First-principles data

RbLaSiC4N8 in I-4, No. 82 by r2SCAN → 3p-projected electron count per Si site in the occupied bands 1.2, occupied Si 3p band centre relative to the VBM -6.22 eV, 2p-projected electron count per C site in the occupied bands 2.0, occupied C 2p band centre relative to the VBM -4.31 eV, 2p-projected electron count per N site in the occupied bands 3.9, occupied N 2p band centre relative to the VBM -2.99 eV
RuHfB4 in Cmmm, No. 65 by r2SCAN → mean atoms-in-molecules (AIM) basin volume for Hf 11.6 Å^3, mean atoms-in-molecules (AIM) basin volume for Ru 13.3 Å^3, mean atoms-in-molecules (AIM) basin volume for B 7.9 Å^3
Ba2MnO6H6 in P21/c, No. 14 by r2SCAN+U → net magnetization 0.00 μB per atom
C3H6Br2Cu2N6 in P21/m, No. 11 by r2SCAN+rVV10 → 3d-projected electron count per Cu site in the occupied bands 9.8, occupied Cu 3d band centre relative to the VBM -0.98 eV, 2p-projected electron count per C site in the occupied bands 1.8, occupied C 2p band centre relative to the VBM -7.66 eV, 2p-projected electron count per N site in the occupied bands 3.7, occupied N 2p band centre relative to the VBM -5.82 eV
YbPSe4 in P-1, No. 2 by r2SCAN+rVV10 → DOS at the Fermi level 0.49 per eV per atom
RbK2Al3F12 in R-3m by HSE06 → calculated minimum direct energy gap 8.93 eV, calculated SOC-corrected band gap 8.91 eV
Rb2AgPbF6 in Fm-3m by r2SCAN → 4p-projected electron count per Rb site in the occupied bands 6.0, EF-referenced center of mass of the occupied Rb 4p partial DOS -10.37 eV, 4d-projected electron count per Ag site in the occupied bands 9.6, EF-referenced center of mass of the occupied Ag 4d partial DOS -2.17 eV, 6s-projected electron count per Pb site in the occupied bands 1.6, EF-referenced center of mass of the occupied Pb 6s partial DOS -5.96 eV
PtRhSc2 in P4/mmm, No. 123 by r2SCAN → mean atoms-in-molecules (AIM) basin volume for Sc 10.1 Å^3, mean atoms-in-molecules (AIM) basin volume for Rh 23.4 Å^3, mean atoms-in-molecules (AIM) basin volume for Pt 25.0 Å^3